First-principles data

Within HSE06-D3(BJ)//r2SCAN+rVV10, the etch step *HfCl3 + *O + HF(g) + H2O(g) → *HfCl3-F + *O-H + H2O(g) (HF splitting its H-F bond over HfCl3 and O, with H2O as the proton's relay) on chlorinated monoclinic HfO2(-111) (2.3 terminal + 6.9 bridging Cl nm⁻²) (in-plane supercell area: 1.31 nm2) (remark: not checked against measurements; a barrierless path may exist; a better way to the gas may need less; a higher saddle may lie on the way; a lower path may exist; includes the strain of a crowded layer; the products lie above the transition state; the saddle covers only a later part of the step) is found to have an overall energy barrier, desorption included (largest energy rise from any state to any later state) of 1.31 eV. Within rev-vdW-DF2//r2SCAN+rVV10, the etch step *Ti + *OH + HCl(g) → *Ti-Cl + H2O(g) (HCl turning OH into H2O; once the site has reacted with 1 HCl) on uncovered (110) surface of TiO2 in the rutile structure (in-plane supercell area: 1.15 nm2) (remark: not checked against measurements; a better way to the gas may need less; no saddle was found; sensitive to the slab's thickness) is found to have an overall energy barrier, desorption included (largest energy rise from any state to any later state) of 1.65 eV. Within RPBE on rescaled rev-vdW-DF2 geometries, outward diffusion of F at the Si-terminated CoSi2(111) surface (the most weakly bound atom of an adsorbed layer of 4.0 F atoms/nm² (2 per cell), with the others left on the surface, from its most stable site up to 2.58 Å deep to that on the surface) (remark: not checked against measurements; the thin clean slab is slightly more stable with its upper planes slid; metastable, as a structure with a displaced host atom lies lower) is found to have an overall activation barrier Ea (not ZPE-corrected) of 0.94 eV. O migration (outward) at Al3Ti(110) (Al termination) (1.4 at./nm² of O, subsurface-to-surface migration between the most stable sites, starting depth up to 2.15 Å) was studied in BEEF-vdW on rescaled rev-vdW-DF2 geometries (remark: not checked against measurements), where its overall activation barrier Ea (not ZPE-corrected) equals 0.30 eV. Within rev-vdW-DF2//r2SCAN+rVV10, the etch step *Ir + *F → IrF(g) (the Ir is an adatom, and takes F from the terrace) on Ir(111) bearing 1.0 terrace F per nm² (in-plane supercell area: 1.02 nm2) (remark: not checked against measurements; another form of the site takes a further ligand with no barrier; its electronic state is in doubt; the open-shell product is less sure; the saddle may be that of another motion) is found to have an overall energy barrier, desorption included (largest energy rise from any state to any later state) of 4.98 eV. Within HSE06-D3(BJ)//r2SCAN+rVV10, the reaction SiH4(g) + Cl* → H* + SiH3Cl(g) (exchange with a surface group; the two bonds swap partners) at a surface Si atom on Cl-terminated Si(001)-(2×1) under −3.0% in-plane strain (2.22 nm² simulation cell) (remark: not checked against measurements; includes a rearrangement after desorption) is found to have an overall activation energy, largest rise from any state to a later one, with desorption included of 1.61 eV. Within r2SCAN+rVV10, the etch step (*O)3Si(OH) + H2O(g) + NH3(g) → (*O)2Si(OH)2 + *OH + NH3(g) (H2O breaking the Si-O back bond, with NH3 as the proton's relay) on amorphous SiO2 with 4.1 OH per nm² (at the Si that starts bonded to O at 1.59, O at 1.62, O at 1.64 and O at 1.65 Å, whose 1.62 Å bond breaks, 1.45 nm² cell) (remark: this method missed its lab check on barriers; a better way to the gas may need less; one patch of a glass that a learned potential made; one site of one small amorphous model; the saddle covers only part of the step; the surface is metastable, as it has a lower form) is found to have an overall activation energy (maximum energy rise from any state to any later state, desorption included) of 1.69 eV. Within RPBE on rescaled rev-vdW-DF2 geometries, B diffusion toward the bulk at the Mo(110) surface (1.8 B/nm², most stable surface site → most stable subsurface site within the top 2.15 Å) (remark: not checked against measurements) is found to have an overall activation barrier Ea (not ZPE-corrected) of 1.00 eV. Within r2SCAN+rVV10, the etch step *RuF3 + *F → RuF4(g) (the Ru is an adatom, and takes F from the terrace) on Ru(0001) with 1.0 F per nm² on its terrace (1.01 nm² cell) (remark: not checked against measurements; a higher saddle may lie on the way; the open-shell product is less sure) is found to have an overall energy barrier, desorption included (largest energy rise from any state to any later state) of 4.55 eV. Within BEEF-vdW on rescaled rev-vdW-DF2 geometries, Cl migration (outward) at RuAl(100) (Al termination) (Cl areal density 1.4 nm⁻², from the energetically preferred site 2.15–4.3 Å below the surface to that in the top 2.15 Å) (remark: not checked against measurements; the saddle leads to a state with a displaced host atom) is found to have an overall activation barrier Ea (not ZPE-corrected) of 0.69 eV. Within RPBE//r2SCAN+rVV10, the etch step *RhCl + *Cl → RhCl2(g) (the Rh is an adatom, and takes Cl from the terrace) on Rh(111) bearing 4.0 terrace Cl per nm² (in-plane supercell area: 0.99 nm2) (remark: not checked against measurements; a higher saddle may lie on the way; its electronic state is in doubt; r2SCAN+rVV10's magnetism here may be an artefact; the open-shell product is less sure) is found to have an overall energy barrier, desorption included (largest energy rise from any state to any later state) of 2.40 eV. Within HSE06-D3(BJ)//r2SCAN+rVV10, the reaction O-H* + Hf(NMe2)4 → O-Hf(NMe2)3* + HNMe2 (first ligand exchange) on Si0.5Ge0.5(100), with OH on each dimer's Si and H on its Ge, on alternate sides of the row (1.22 nm² simulation cell) (remark: r2SCAN+rVV10 missed its lab check on barriers; no saddle was found; one random arrangement of the alloy) is found to have an overall activation energy, largest rise from any state to a later one, with desorption included of 0.86 eV. inward chlorine diffusion at NiSi2(111) (Si-terminated) (2.0 Cl/nm², most stable surface site → most stable subsurface site within the top 2.58 Å) was studied in r2SCAN+rVV10 on rescaled rev-vdW-DF2 geometries (remark: not checked against measurements; a lower route may have been missed; the saddle leads to a state with a displaced host atom), where its overall activation barrier Ea (not ZPE-corrected) equals 6.69 eV. The etch step *Zr + *OH + HF(g) → *Zr-F + H2O(g) (HF turning OH into H2O; once the site has reacted with 1 HF) on bare monoclinic ZrO2(001) (1.07 nm² cell) was studied in r2SCAN+rVV10 (remark: not checked against measurements; a barrierless path may exist; a better way to the gas may need less; a lower path may exist; the surface is metastable, as it has a lower form), where its overall energy barrier, desorption included (largest energy rise from any state to any later state) equals 1.82 eV. The reaction Mg(C5H5)2(g) + H* → MgC5H5* + C5H6(g) (exchange with a surface group; the molecule's C atom bonds to the surface group's H atom, and the rest of the molecule stays on the surface) at a surface Al atom on AlN(0001):H (θ_H = 0.75 ML, cell area 1.00 nm²) was studied in RPBE//r2SCAN+rVV10 (remark: not checked against measurements; other bonds change too), where its overall activation energy, largest rise from any state to a later one, with desorption included equals 2.00 eV. Within BEEF-vdW on rescaled rev-vdW-DF2 geometries, outward diffusive transport of F at the mixed Al–Co termination of CoAl(110) (1.5 at./nm² of F, subsurface-to-surface migration between the most stable sites, starting depth up to 2.15 Å) (remark: not checked against measurements) is found to have an overall activation barrier Ea (not ZPE-corrected) of 0.01 eV. inward nitrogen diffusion at IrSi(011) (Si-terminated) (axes b < a < c, 1.3 N atoms/nm², from its most stable site on the surface to that up to 2.15 Å deep) was studied in rev-vdW-DF2 (remark: not checked against measurements; a whole plane shifted sideways, so it may depend on the slab's size), where its overall activation barrier Ea (not ZPE-corrected) equals 1.88 eV, its zero-point energy correction to the barrier equals -0.02 eV and its pre-exp. factor (300 °C) equals 7.6e+12 s⁻¹. The reaction Cl(g) + H* → HCl(g) (abstraction by a radical) at a surface Si atom that is rebonded to a step on H-covered Si(001)-2×1 with rebonded SB steps (4.73 nm² cell) was studied in HSE06-D3(BJ)//r2SCAN+rVV10 with a CCSD(T) cluster correction (remark: r2SCAN+rVV10 missed its lab check on barriers; no saddle was found; the barrier from the intact adsorbed state is unknown; the path is probably at a poor site), where its overall activation energy, largest rise from any state to a later one, with desorption included equals 0.14 eV. H out-diffusion at the Al(111) surface (2.0 at./nm² of H, subsurface-to-surface migration between the most stable sites, starting depth up to 2.15 Å) was studied in r2SCAN+rVV10 on rescaled rev-vdW-DF2 geometries, where its overall activation barrier Ea (not ZPE-corrected) equals 0.11 eV. The etch step *WOCl2 + *Cl → WOCl3(g) (the W is an adatom, and takes Cl from the terrace) on W(110) bearing 0.9 terrace Cl per nm² (in-plane supercell area: 1.13 nm2) was studied in r2SCAN+rVV10 (remark: not checked against measurements; a higher saddle may lie on the way; the open-shell product is less sure), where its overall energy barrier, desorption included (largest energy rise from any state to any later state) equals 5.98 eV. inward diffusion of N at the Si-terminated hexagonal MoSi2(10-11) surface (1.4 N/nm², most stable surface site → most stable subsurface site within the top 2.15 Å) was studied in BEEF-vdW on rescaled rev-vdW-DF2 geometries (remark: not checked against measurements), where its overall activation barrier Ea (not ZPE-corrected) equals 1.29 eV. Within r2SCAN+rVV10 on rescaled rev-vdW-DF2 geometries, outward diffusion of C at the Nb(110) surface (1.6 C atoms/nm², from its most stable site up to 2.15 Å deep to that on the surface) is found to have an overall activation barrier Ea (not ZPE-corrected) of 1.20 eV. Within rev-vdW-DF2//r2SCAN+rVV10, the etch step *TiF2 + *F → TiF3(g) (the Ti is an adatom, and takes F from the terrace) on Ti(0001) bearing 3.4 terrace F per nm² (in-plane supercell area: 1.19 nm2) (remark: not checked against measurements; a higher saddle may lie on the way; its electronic state is in doubt; r2SCAN+rVV10's magnetism here may be an artefact; the open-shell product is less sure; the saddle may be that of another motion) is found to have an overall energy barrier, desorption included (largest energy rise from any state to any later state) of 4.21 eV. The reaction OH* + MeSO3H → O3SMe* + H2O (surface group's replacement) on hydroxylated β-Ga2O3(010), with 5.8 terminal OH and 5.8 bridging OH per nm² (1.37 nm² cell) was studied in RPBE//r2SCAN+rVV10 (remark: not checked against measurements; no saddle was found; the barrier from the intact adsorbed state is unknown), where its overall activation energy, largest rise from any state to a later one, with desorption included equals 0.10 eV.